[r²SCAN+SOC] SrGa2SiO6 [C2/c], p-type transport: Seebeck coefficient at 300 K and a carrier concentration of 1e+18 cm⁻³ = 618 μV/K, Seebeck coefficient at 300 K and a carrier concentration of 1e+19 cm⁻³ = 421 μV/K, Seebeck coefficient at 300 K and a carrier concentration of 1e+20 cm⁻³ = 229 μV/K, Seebeck coefficient at 300 K and a carrier concentration of 1e+21 cm⁻³ = 80 μV/K
[r²SCAN+SOC] PbSe [Cmcm], conduction electrons (remark: The undoped crystal's own electrons and holes change the coefficient by 10 μV/K or more up to 10¹⁹ per cm³ at 900 K, and the second set's often at heavier doping and lower temperature too. Those values hang on the gap, and on giving electrons and holes the same relaxation time. r2SCAN usually makes a gap too narrow. HSE06 gives these bands a gap of 0.88 eV): Seebeck coefficient at 300 K and a carrier concentration of 1e+18 cm⁻³ = -431 μV/K, Seebeck coefficient at 300 K and a carrier concentration of 1e+19 cm⁻³ = -247 μV/K, Seebeck coefficient at 300 K and a carrier concentration of 1e+20 cm⁻³ = -125 μV/K, Seebeck coefficient at 300 K and a carrier concentration of 1e+21 cm⁻³ = -46 μV/K
[r²SCAN+SOC] double perovskite La2MgSnO6, p-type transport: Seebeck coefficient at 300 K and a carrier concentration of 1e+18 cm⁻³ = 566 μV/K, Seebeck coefficient at 300 K and a carrier concentration of 1e+19 cm⁻³ = 370 μV/K, Seebeck coefficient at 300 K and a carrier concentration of 1e+20 cm⁻³ = 194 μV/K, Seebeck coefficient at 300 K and a carrier concentration of 1e+21 cm⁻³ = 108 μV/K
[r²SCAN+SOC] Na2ZrSe3 [C2/m], holes: Seebeck coefficient at 300 K and a carrier concentration of 1e+18 cm⁻³ = 468 μV/K, Seebeck coefficient at 300 K and a carrier concentration of 1e+19 cm⁻³ = 276 μV/K, Seebeck coefficient at 300 K and a carrier concentration of 1e+20 cm⁻³ = 122 μV/K, Seebeck coefficient at 300 K and a carrier concentration of 1e+21 cm⁻³ = 51 μV/K
[r²SCAN+SOC] Pb2MgWO6 [Fm-3m], holes: Seebeck coefficient at 300 K and a carrier concentration of 1e+18 cm⁻³ = 512 μV/K, Seebeck coefficient at 300 K and a carrier concentration of 1e+19 cm⁻³ = 316 μV/K, Seebeck coefficient at 300 K and a carrier concentration of 1e+20 cm⁻³ = 138 μV/K, Seebeck coefficient at 300 K and a carrier concentration of 1e+21 cm⁻³ = 69 μV/K
[r²SCAN+SOC] BaSe2F10 [C2/c], conduction electrons: Seebeck coefficient at 300 K and a carrier concentration of 1e+18 cm⁻³ = -681 μV/K, Seebeck coefficient at 300 K and a carrier concentration of 1e+19 cm⁻³ = -483 μV/K, Seebeck coefficient at 300 K and a carrier concentration of 1e+20 cm⁻³ = -288 μV/K, Seebeck coefficient at 300 K and a carrier concentration of 1e+21 cm⁻³ = -110 μV/K
[r²SCAN+SOC] Ag3PO4 [C2/c], p-type transport (remark: The undoped crystal's own electrons and holes change the coefficient by 10 μV/K or more up to 10¹⁸ per cm³ at 600 K and up to 10¹⁹ at 900 K, and the second set's often at heavier doping and lower temperature too. Those values, of which some even have their sign reversed, hang on the gap, and on giving electrons and holes the same relaxation time. r2SCAN usually makes a gap too narrow. HSE06 gives these bands a gap of 1.76 eV): Seebeck coefficient at 300 K and a carrier concentration of 1e+18 cm⁻³ = 623 μV/K, Seebeck coefficient at 300 K and a carrier concentration of 1e+19 cm⁻³ = 425 μV/K, Seebeck coefficient at 300 K and a carrier concentration of 1e+20 cm⁻³ = 234 μV/K, Seebeck coefficient at 300 K and a carrier concentration of 1e+21 cm⁻³ = 82 μV/K
[HSE06+SOC] Ag3TaS4 [P-43m], holes: Seebeck coefficient at 300 K and a carrier concentration of 1e+18 cm⁻³ = 550 μV/K, Seebeck coefficient at 300 K and a carrier concentration of 1e+19 cm⁻³ = 358 μV/K, Seebeck coefficient at 300 K and a carrier concentration of 1e+20 cm⁻³ = 198 μV/K, Seebeck coefficient at 300 K and a carrier concentration of 1e+21 cm⁻³ = 74 μV/K